Simulation summary

TiSn3S8 (space group P3m1), P substituting for S (site 6 of 8), 1 in 24 | MS0 (remark: doubtful: the moment doesn't fit the electron count, so bands are partly filled on this k-mesh) | net spin moment of the cell: 0.786 μB | largest spin moment on one atom: 0.171 μB
ilmenite-type zinc tin trioxide (space group No. 148), Cu at the Sn position (CuSn), substituted fraction x = 1/8 | r2SCAN+rVV10 | net spin moment of the cell: 1 μB | largest spin moment on one atom: 0.609 μB
Sc2S3 (space group Fddd), V substituting for Sc (site 1 of 2), 1 in 16 | r2SCAN meta-GGA | net spin moment of the cell: 2 μB | largest spin moment on one atom: 1.784 μB
monoclinic N8Si3Sn3 (space group No. 5), neutral vacant N site (VN) (site 1 of 4), 28-atom supercell | r2SCAN meta-GGA | net spin moment of the cell: 1 μB | largest spin moment on one atom: 0.137 μB
rhombohedral Al4AsInSb4 (space group No. 160), neutral Al on the As site (AlAs), 70-atom supercell | DFT (PBEsol) (remark: doubtful: the moment doesn't fit the electron count, so bands are partly filled on this k-mesh) | net spin moment of the cell: 0.999 μB | largest spin moment on one atom: 0.143 μB
orthorhombic KTl (space group No. 64), neutral vacant K site (VK) (next to 4 K and 6 Tl), 24-atom supercell | DFT-LDA (remark: doubtful: the moment doesn't fit the electron count, so bands are partly filled on this k-mesh) | net spin moment of the cell: 0.579 μB | largest spin moment on one atom: 0.072 μB
monoclinic Sb3ScSe3Te3 (space group No. 8), Pb at the Sb position (PbSb) (site 2 of 3), substituted fraction x = 1/9 | r2SCAN+D3(BJ) (remark: doubtful: the moment doesn't fit the electron count, so bands are partly filled on this k-mesh) | net spin moment of the cell: 0.570 μB | largest spin moment on one atom: 0.062 μB
zincblende boron monophosphide, Fe at the B position (FeB), substituted fraction x = 1/27 | r2SCAN meta-GGA | net spin moment of the cell: 0.999 μB | largest spin moment on one atom: 0.948 μB